Computed values

With HSE06 on r2SCAN geometries, we obtain for a Ga atom (neighbours O at 1.82, 1.82 and 1.83 Å; nearest metal Zn at 2.75 Å; 2.15 Å from the defect) with the most spin in its sphere at an O vacancy (charge +1; the missing O was bonded to 1 In, 1 Ga and 1 Zn; nearest metals Zn at 1.7 Å, Ga at 2.1 Å, In at 2.5 Å, Ga at 3.2 Å and Ga at 3.5 Å) in a-InGaZnO$_{4}$ model prepared by cooling at 270 K/ps (remark: not checked against measurements; a learned potential made the glass; this method's Ga and In couplings were 30 to 70% too small in two measured radicals; the isotropic part lacks core polarization; this form is never the stable one in HSE06) a Ga-69 isotropic HFCC of 1091 MHz, a smallest-magnitude principal value of the ⁶⁹Ga hyperfine tensor of 1027 MHz, a principal value of A(⁶⁹Ga) with the second-largest magnitude of 1028 MHz and a ⁶⁹Ga hyperfine tensor eigenvalue of greatest magnitude of 1217 MHz.